Relaxed structures from a DFT study of As on Ge's site at the 90° Shockley partial in Ge (Fd-3m)

They can include metastable forms and reference structures, such as a clean host or a free molecule. Learned potentials proposed many of the starting structures, and made any amorphous part.

The defect in the dipole's cell (AsGe575, charge +1), relaxed in r2SCAN:
576
Lattice="19.6666 -19.7399 -0.006 21.9507 19.7399 -0.0039 0 0 16.0607" pbc="T T T"
Ge 17.174 -13.567 0.033
Ge 24.102 -13.559 0.039
Ge 19.487 -12.746 0.03
Ge 26.371 -12.689 0.032
Ge 12.447 -10.298 0.025
Ge 7.803 -6.954 0.048
Ge 10.133 -6.048 0.045
Ge 32.071 3.489 0.03
Ge 32.063 6.019 0.028
Ge 34.396 6.934 0.031
Ge 27.416 9.456 0
Ge 22.751 10.279 -0.006
Ge 29.757 10.281 0.024
Ge 15.831 12.712 0.013
Ge 22.718 12.745 0.031
Ge 18.104 13.572 0.026
Ge 25.032 13.561 0.042
Ge 21.937 -16.858 0.088
Ge 17.278 -16.032 0.068
Ge 10.122 -3.525 0.069
Ge 33.159 -2.994 0.065
Ge 5.285 -2.874 0.107
Ge 39.6 -0.415 0.143
Ge 36.917 2.867 0.068
Ge 9.041 3.029 0.118
Ge 4.542 3.725 0.097
Ge 17.999 16.03 0.067
Ge 24.928 16.025 0.082
Ge 20.276 16.863 0.079
Ge 2.597 0.419 0.182
Ge 37.224 0.401 0.165
Ge 4.948 -0.412 0.258
Ge 32.662 -0.608 0.374
Ge 9.491 0.651 0.545
Ge 30.318 -0.639 1.529
Ge 11.862 0.668 1.495
Ge 16.436 -0.416 1.778
Ge 29.774 -10.219 1.945
Ge 32.081 -7.076 1.936
Ge 27.521 -6.183 1.933
Ge 20.76 -3.703 1.92
Ge 27.582 -3.744 1.907
Ge 13.725 -3.635 1.903
Ge 29.892 -3.025 1.887
Ge 16.124 -2.867 1.902
Ge 23.087 -2.863 1.92
Ge 23.342 -0.405 1.883
Ge 18.792 0.411 1.851
Ge 25.679 0.431 1.865
Ge 19.095 2.865 1.902
Ge 26.056 2.875 1.923
Ge 12.307 3.05 1.867
Ge 28.463 3.637 1.925
Ge 21.426 3.705 1.918
Ge 14.618 3.756 1.883
Ge 14.678 6.198 1.928
Ge 16.979 6.999 1.944
Ge 10.121 7.106 1.944
Ge 12.431 10.248 1.947
Ge 13.661 -13.596 2.047
Ge 20.657 -13.565 2.043
Ge 15.987 -12.754 2.036
Ge 22.952 -12.736 2.039
Ge 15.963 -10.279 2.004
Ge 22.911 -10.277 1.997
Ge 18.291 -9.461 1.994
Ge 11.286 -9.431 2.034
Ge 25.202 -9.435 1.989
Ge 18.324 -6.993 1.958
Ge 25.222 -6.988 1.955
Ge 11.301 -6.921 2.04
Ge 20.651 -6.168 1.953
Ge 34.356 -6.232 2.019
Ge 13.658 -6.121 1.958
Ge 28.539 6.121 1.97
Ge 21.545 6.17 1.953
Ge 30.903 6.908 2.027
Ge 23.875 6.994 1.964
Ge 17.001 9.448 1.98
Ge 30.919 9.419 2.032
Ge 23.913 9.461 1.999
Ge 19.294 10.285 1.992
Ge 26.242 10.276 2.012
Ge 19.254 12.745 2.028
Ge 26.22 12.75 2.045
Ge 21.552 13.568 2.041
Ge 18.473 -16.852 2.082
Ge 20.769 -16.025 2.085
Ge 6.594 -6.152 2.061
Ge 34.287 -3.798 2.064
Ge 6.516 -3.676 2.1
Ge 36.519 -2.884 2.079
Ge 8.833 -2.772 2.115
Ge 40.736 0.421 2.141
Ge 33.368 2.764 2.076
Ge 5.691 2.895 2.114
Ge 35.69 3.668 2.066
Ge 7.913 3.827 2.113
Ge 7.85 6.259 2.052
Ge 21.443 16.029 2.079
Ge 23.738 16.853 2.094
Ge 1.471 -0.42 2.173
Ge 36.138 -0.432 2.218
Ge 6.063 0.442 2.286
Ge 33.739 0.311 2.356
Ge 8.438 -0.328 2.481
Ge 12.922 -0.315 3.579
Ge 29.284 0.315 3.647
Ge 26.878 -0.412 3.803
Ge 15.317 0.424 3.76
Ge 28.629 -7.017 3.944
Ge 30.944 -6.31 3.938
Ge 30.947 -3.91 3.914
Ge 17.273 -3.701 3.918
Ge 24.217 -3.685 3.926
Ge 19.63 -2.877 3.924
Ge 26.534 -2.859 3.908
Ge 12.556 -2.766 3.901
Ge 19.907 -0.419 3.872
Ge 22.253 0.427 3.896
Ge 29.645 2.768 3.917
Ge 15.666 2.872 3.885
Ge 22.56 2.882 3.927
Ge 17.984 3.695 3.91
Ge 24.919 3.707 3.936
Ge 11.257 3.934 3.899
Ge 18.093 6.156 3.949
Ge 11.261 6.337 3.941
Ge 13.576 7.043 3.938
Ge 17.181 -13.56 4.048
Ge 19.493 -12.74 4.044
Ge 26.372 -12.687 4.047
Ge 12.452 -10.289 4.04
Ge 19.458 -10.275 4.007
Ge 26.338 -10.251 4.001
Ge 14.789 -9.454 4.008
Ge 21.769 -9.448 4
Ge 28.628 -9.437 3.956
Ge 14.819 -6.969 3.971
Ge 21.8 -6.985 3.964
Ge 17.17 -6.169 3.96
Ge 24.11 -6.146 3.957
Ge 32.074 6.042 4.047
Ge 25.03 6.174 3.972
Ge 34.406 6.948 4.048
Ge 20.403 6.992 3.962
Ge 27.385 6.967 3.984
Ge 13.576 9.465 3.958
Ge 20.438 9.456 3.996
Ge 27.417 9.451 4.017
Ge 15.87 10.269 3.989
Ge 22.751 10.279 4.009
Ge 29.756 10.283 4.04
Ge 15.835 12.706 4.028
Ge 22.719 12.744 4.043
Ge 18.108 13.568 4.04
Ge 21.939 -16.856 4.099
Ge 17.287 -16.024 4.082
Ge 24.104 -13.558 4.053
Ge 7.802 -6.953 4.064
Ge 10.132 -6.048 4.061
Ge 10.121 -3.525 4.085
Ge 33.175 -3.014 4.096
Ge 5.287 -2.874 4.119
Ge 36.929 2.876 4.085
Ge 9.039 3.03 4.133
Ge 32.09 3.522 4.055
Ge 4.544 3.726 4.11
Ge 25.032 13.561 4.056
Ge 18.006 16.024 4.082
Ge 24.93 16.025 4.094
Ge 20.281 16.862 4.092
Ge 39.636 -0.412 4.157
Ge 2.601 0.42 4.182
Ge 37.282 0.416 4.192
Ge 4.951 -0.412 4.264
Ge 32.73 -0.632 4.486
Ge 9.487 0.652 4.562
Ge 11.858 0.668 5.511
Ge 30.39 -0.63 5.597
Ge 16.435 -0.415 5.794
Ge 27.532 -6.169 5.949
Ge 20.775 -3.697 5.933
Ge 27.6 -3.727 5.923
Ge 13.724 -3.633 5.918
Ge 29.915 -3.015 5.904
Ge 16.123 -2.866 5.917
Ge 23.109 -2.856 5.931
Ge 23.415 -0.403 5.882
Ge 18.791 0.413 5.867
Ge 25.788 0.417 5.852
Ge 19.095 2.867 5.917
Ge 26.083 2.869 5.933
Ge 12.305 3.049 5.883
Ge 28.488 3.624 5.943
Ge 21.428 3.707 5.934
Ge 14.616 3.76 5.899
Ge 14.676 6.202 5.943
Ge 15.969 -10.272 6.019
Ge 22.917 -10.271 6.012
Ge 29.775 -10.217 5.962
Ge 18.297 -9.455 6.009
Ge 25.208 -9.428 6.004
Ge 32.084 -7.073 5.96
Ge 18.331 -6.987 5.972
Ge 25.231 -6.979 5.97
Ge 20.66 -6.162 5.967
Ge 34.364 -6.244 6.037
Ge 13.658 -6.119 5.973
Ge 28.551 6.111 5.986
Ge 21.545 6.172 5.969
Ge 30.908 6.915 6.047
Ge 16.979 6.998 5.959
Ge 23.875 6.994 5.981
Ge 10.12 7.107 5.96
Ge 17.002 9.445 5.994
Ge 30.92 9.424 6.049
Ge 23.912 9.462 6.015
Ge 12.432 10.25 5.966
Ge 19.296 10.282 6.006
Ge 26.243 10.273 6.028
Ge 19.259 12.74 6.042
Ge 18.485 -16.847 6.095
Ge 20.778 -16.02 6.098
Ge 13.672 -13.586 6.063
Ge 20.663 -13.559 6.058
Ge 15.996 -12.746 6.051
Ge 22.957 -12.731 6.054
Ge 11.288 -9.428 6.05
Ge 11.302 -6.918 6.056
Ge 6.592 -6.151 6.077
Ge 34.307 -3.815 6.087
Ge 6.513 -3.675 6.116
Ge 36.534 -2.888 6.094
Ge 8.83 -2.772 6.131
Ge 40.782 0.429 6.145
Ge 33.389 2.776 6.093
Ge 5.688 2.895 6.13
Ge 35.706 3.681 6.083
Ge 7.911 3.827 6.129
Ge 7.849 6.26 6.067
Ge 26.218 12.749 6.061
Ge 21.555 13.566 6.054
Ge 21.45 16.025 6.091
Ge 23.744 16.852 6.106
Ge 1.499 -0.419 6.181
Ge 36.204 -0.428 6.228
Ge 6.053 0.441 6.302
Ge 33.833 0.337 6.402
Ge 8.431 -0.328 6.497
Ge 12.919 -0.315 7.594
Ge 26.936 -0.406 7.842
Ge 29.377 0.283 7.78
Ge 15.313 0.425 7.772
Ge 30.966 -3.881 7.941
Ge 17.278 -3.699 7.93
Ge 24.231 -3.679 7.941
Ge 19.636 -2.875 7.933
Ge 12.554 -2.766 7.916
Ge 26.55 -2.848 7.928
Ge 19.927 -0.418 7.874
Ge 22.284 0.423 7.889
Ge 29.665 2.755 7.944
Ge 15.665 2.873 7.898
Ge 22.569 2.88 7.936
Ge 17.982 3.697 7.924
Ge 24.931 3.699 7.944
Ge 11.256 3.935 7.915
Ge 19.463 -10.27 8.022
Ge 26.341 -10.246 8.017
Ge 14.792 -9.451 8.022
Ge 21.773 -9.444 8.014
Ge 28.631 -9.428 7.971
Ge 14.821 -6.966 7.985
Ge 21.806 -6.98 7.979
Ge 28.636 -7.005 7.961
Ge 30.949 -6.287 7.959
Ge 17.173 -6.167 7.973
Ge 24.117 -6.141 7.972
Ge 18.091 6.159 7.966
Ge 25.035 6.168 7.983
Ge 11.26 6.337 7.956
Ge 13.574 7.046 7.956
Ge 20.402 6.993 7.977
Ge 27.39 6.958 7.999
Ge 27.419 9.446 8.032
Ge 13.575 9.468 7.978
Ge 20.438 9.457 8.013
Ge 15.873 10.263 8.005
Ge 22.75 10.281 8.024
Ge 15.841 12.697 8.044
Ge 21.937 -16.855 8.118
Ge 17.3 -16.017 8.096
Ge 17.189 -13.554 8.063
Ge 24.105 -13.555 8.069
Ge 19.5 -12.735 8.06
Ge 26.373 -12.684 8.063
Ge 12.455 -10.286 8.055
Ge 7.801 -6.952 8.08
Ge 10.131 -6.047 8.076
Ge 10.119 -3.524 8.101
Ge 33.206 -3.001 8.105
Ge 5.284 -2.873 8.136
Ge 36.947 2.882 8.098
Ge 9.038 3.03 8.149
Ge 32.102 3.527 8.071
Ge 4.543 3.727 8.127
Ge 32.083 6.045 8.061
Ge 34.413 6.952 8.064
Ge 29.756 10.283 8.057
Ge 22.717 12.746 8.061
Ge 18.113 13.562 8.053
Ge 25.031 13.563 8.072
Ge 18.019 16.015 8.094
Ge 24.927 16.027 8.111
Ge 20.293 16.858 8.104
Ge 39.695 -0.412 8.154
Ge 2.595 0.42 8.208
Ge 37.373 0.43 8.175
Ge 4.946 -0.411 8.286
Ge 32.813 -0.607 8.477
Ge 9.483 0.652 8.577
Ge 11.856 0.667 9.527
Ge 30.508 -0.615 9.794
Ge 16.438 -0.415 9.801
Ge 20.772 -3.697 9.944
Ge 27.613 -3.715 9.944
Ge 13.725 -3.634 9.932
Ge 29.931 -2.993 9.94
Ge 16.125 -2.866 9.929
Ge 23.104 -2.858 9.941
Ge 23.407 -0.405 9.894
Ge 18.796 0.412 9.868
Ge 25.775 0.412 9.861
Ge 19.096 2.866 9.928
Ge 26.082 2.863 9.948
Ge 12.305 3.049 9.897
Ge 21.429 3.705 9.941
Ge 14.616 3.757 9.913
Ge 15.972 -10.268 10.034
Ge 22.917 -10.27 10.028
Ge 29.775 -10.214 9.976
Ge 18.299 -9.453 10.024
Ge 25.21 -9.425 10.019
Ge 32.079 -7.06 9.983
Ge 18.331 -6.986 9.986
Ge 25.235 -6.975 9.986
Ge 20.66 -6.162 9.98
Ge 27.535 -6.159 9.966
Ge 34.367 -6.248 10.049
Ge 13.658 -6.12 9.988
Ge 28.491 3.613 9.961
Ge 28.552 6.103 10.005
Ge 14.677 6.198 9.957
Ge 21.546 6.171 9.981
Ge 16.978 7 9.977
Ge 23.876 6.993 9.991
Ge 10.121 7.109 9.975
Ge 17.001 9.448 10.014
Ge 23.912 9.461 10.028
Ge 12.429 10.26 9.985
Ge 19.295 10.284 10.024
Ge 26.242 10.275 10.04
Ge 18.48 -16.849 10.116
Ge 20.774 -16.021 10.118
Ge 13.682 -13.579 10.077
Ge 20.661 -13.56 10.075
Ge 16.003 -12.74 10.066
Ge 22.956 -12.73 10.07
Ge 11.288 -9.429 10.065
Ge 11.302 -6.92 10.071
Ge 6.592 -6.151 10.093
Ge 34.312 -3.826 10.097
Ge 6.512 -3.675 10.132
Ge 36.543 -2.899 10.099
Ge 8.829 -2.772 10.147
Ge 33.418 2.77 10.088
Ge 5.689 2.896 10.146
Ge 35.718 3.692 10.096
Ge 7.911 3.828 10.144
Ge 7.849 6.261 10.083
Ge 30.908 6.911 10.06
Ge 30.92 9.421 10.063
Ge 19.257 12.743 10.062
Ge 26.218 12.75 10.075
Ge 21.553 13.568 10.073
Ge 21.447 16.028 10.113
Ge 23.741 16.854 10.126
Ge 1.485 -0.418 10.211
Ge 36.315 -0.433 10.186
Ge 40.76 0.424 10.185
Ge 6.053 0.441 10.32
Ge 34.015 0.364 10.325
Ge 8.431 -0.328 10.514
Ge 12.924 -0.315 11.607
Ge 29.232 0.29 11.798
Ge 15.32 0.423 11.785
Ge 17.275 -3.701 11.944
Ge 19.632 -2.878 11.946
Ge 26.52 -2.864 11.94
Ge 12.556 -2.766 11.93
Ge 19.911 -0.42 11.883
Ge 26.838 -0.42 11.89
Ge 22.258 0.424 11.892
Ge 15.667 2.871 11.913
Ge 22.561 2.88 11.948
Ge 17.984 3.694 11.938
Ge 11.257 3.935 11.93
Ge 19.457 -10.276 12.038
Ge 26.339 -10.247 12.032
Ge 14.789 -9.455 12.037
Ge 21.768 -9.449 12.03
Ge 28.63 -9.429 11.986
Ge 14.819 -6.97 12
Ge 21.798 -6.986 11.994
Ge 28.631 -7.007 11.977
Ge 30.942 -6.279 11.989
Ge 17.17 -6.169 11.988
Ge 24.107 -6.149 11.987
Ge 30.978 -3.869 11.964
Ge 24.208 -3.69 11.955
Ge 29.644 2.752 11.982
Ge 24.921 3.702 11.952
Ge 18.093 6.157 11.98
Ge 25.031 6.17 11.996
Ge 11.261 6.337 11.97
Ge 13.576 7.042 11.968
Ge 20.404 6.992 11.991
Ge 27.386 6.966 12.008
Ge 13.577 9.463 11.988
Ge 20.438 9.456 12.029
Ge 27.417 9.451 12.043
Ge 15.87 10.271 12.025
Ge 22.75 10.279 12.039
Ge 21.937 -16.856 12.135
Ge 17.286 -16.027 12.116
Ge 17.182 -13.562 12.081
Ge 24.104 -13.556 12.085
Ge 19.493 -12.741 12.076
Ge 26.372 -12.685 12.078
Ge 12.452 -10.293 12.07
Ge 7.802 -6.953 12.095
Ge 10.132 -6.048 12.091
Ge 10.121 -3.525 12.115
Ge 33.21 -2.958 12.088
Ge 36.929 2.87 12.117
Ge 32.096 3.498 12.073
Ge 4.543 3.727 12.143
Ge 32.077 6.023 12.068
Ge 34.406 6.942 12.076
Ge 29.756 10.282 12.071
Ge 15.834 12.709 12.067
Ge 22.717 12.745 12.076
Ge 18.108 13.568 12.074
Ge 25.031 13.563 12.087
Ge 18.009 16.023 12.116
Ge 24.926 16.027 12.128
Ge 20.283 16.862 12.126
Ge 5.284 -2.873 12.153
Ge 32.679 -0.564 12.155
Ge 39.649 -0.412 12.202
Ge 2.592 0.419 12.23
Ge 37.299 0.409 12.236
Ge 9.039 3.03 12.163
Ge 4.945 -0.411 12.305
Ge 9.487 0.651 12.592
Ge 11.861 0.667 13.541
As 30.317 -0.582 13.833
Ge 16.439 -0.416 13.818
Ge 13.726 -3.635 13.947
Ge 29.867 -2.997 13.943
Ge 16.125 -2.868 13.945
Ge 23.344 -0.405 13.911
Ge 18.795 0.41 13.887
Ge 25.681 0.427 13.877
Ge 19.096 2.865 13.944
Ge 12.306 3.049 13.912
Ge 14.618 3.756 13.928
Ge 15.963 -10.28 14.049
Ge 22.911 -10.276 14.043
Ge 29.774 -10.219 13.99
Ge 18.291 -9.461 14.039
Ge 25.202 -9.433 14.035
Ge 32.084 -7.082 13.987
Ge 18.324 -6.993 14.002
Ge 25.219 -6.986 14.001
Ge 20.652 -6.168 13.996
Ge 27.519 -6.178 13.982
Ge 13.658 -6.121 14.003
Ge 20.761 -3.703 13.961
Ge 27.564 -3.739 13.957
Ge 23.089 -2.863 13.958
Ge 26.058 2.872 13.963
Ge 28.461 3.643 13.969
Ge 21.427 3.705 13.957
Ge 28.541 6.124 14.017
Ge 14.678 6.198 13.972
Ge 21.545 6.17 13.997
Ge 16.98 6.999 13.991
Ge 23.875 6.993 14.006
Ge 10.12 7.106 13.989
Ge 17.001 9.447 14.028
Ge 23.912 9.461 14.044
Ge 12.433 10.243 13.995
Ge 19.295 10.284 14.039
Ge 18.476 -16.852 14.132
Ge 20.771 -16.024 14.133
Ge 13.661 -13.603 14.092
Ge 20.658 -13.564 14.091
Ge 15.985 -12.756 14.081
Ge 22.952 -12.735 14.085
Ge 11.287 -9.432 14.079
Ge 11.302 -6.921 14.086
Ge 6.593 -6.151 14.108
Ge 34.352 -6.222 14.067
Ge 34.288 -3.787 14.102
Ge 6.514 -3.675 14.147
Ge 36.522 -2.881 14.119
Ge 33.366 2.742 14.109
Ge 35.683 3.66 14.112
Ge 7.849 6.258 14.097
Ge 30.907 6.903 14.069
Ge 30.921 9.416 14.077
Ge 26.242 10.275 14.055
Ge 19.256 12.744 14.078
Ge 26.218 12.75 14.09
Ge 21.553 13.567 14.088
Ge 21.443 16.028 14.128
Ge 23.739 16.853 14.143
Ge 8.831 -2.772 14.162
Ge 1.479 -0.42 14.232
Ge 36.1 -0.435 14.221
Ge 40.75 0.422 14.209
Ge 5.689 2.895 14.161
Ge 7.912 3.826 14.159
Ge 33.676 0.272 14.265
Ge 6.056 0.441 14.335
Ge 8.434 -0.328 14.528
Ge 12.926 -0.315 15.623
Ge 29.044 0.314 15.768
Ge 15.321 0.423 15.802
Ge 12.558 -2.766 15.946
Ge 19.902 -0.421 15.91
Ge 26.711 -0.427 15.896
Ge 22.244 0.426 15.927
Ge 15.667 2.871 15.929
Ge 11.258 3.934 15.944
Ge 26.335 -10.253 16.046
Ge 21.763 -9.455 16.045
Ge 28.626 -9.44 16
Ge 14.817 -6.973 16.015
Ge 21.79 -6.992 16.01
Ge 28.624 -7.022 15.989
Ge 30.937 -6.309 15.978
Ge 17.168 -6.172 16.004
Ge 24.097 -6.158 16.005
Ge 30.937 -3.904 15.958
Ge 17.272 -3.703 15.961
Ge 24.189 -3.7 15.975
Ge 19.628 -2.88 15.965
Ge 26.498 -2.88 15.963
Ge 29.601 2.75 15.967
Ge 22.556 2.882 15.968
Ge 17.985 3.693 15.954
Ge 24.914 3.707 15.974
Ge 18.093 6.156 15.995
Ge 25.029 6.174 16.014
Ge 11.261 6.337 15.985
Ge 13.578 7.039 15.984
Ge 20.404 6.991 16.007
Ge 27.382 6.974 16.026
Ge 13.578 9.46 16.004
Ge 20.438 9.456 16.044
Ge 15.869 10.274 16.036
Ge 19.452 -10.281 16.053
Ge 14.785 -9.46 16.052
